compound	system	theory	remark	⁶⁹Ga isotropic hyperfine coupling constant [MHz]	smallest-magnitude principal component of the ⁶⁹Ga HFC tensor [MHz]	⁶⁹Ga HFC tensor principal value of intermediate magnitude [MHz]	largest-magnitude principal component of the gallium-69 hyperfine interaction [MHz]
a-InGaZnO₄ model prepared by cooling at 270 K/ps	Ga atom (neighbours O at 1.84, 1.85, 1.86 and 1.93 Å; nearest metal Zn at 2.92 Å; 4.05 Å from the defect) at an O vacancy (charge +1; the missing O was bonded to 1 In and 2 Ga; nearest metals Ga at 1.5 Å, Ga at 1.7 Å, In at 2.4 Å, In at 3.4 Å and In at 3.7 Å)	DFT (r2SCAN)	not checked against measurements; a learned potential made the glass; this method's Ga and In couplings were 30 to 70% too small in two measured radicals; the isotropic part lacks core polarization; this form is never the stable one in HSE06	104	98.0	99.0	113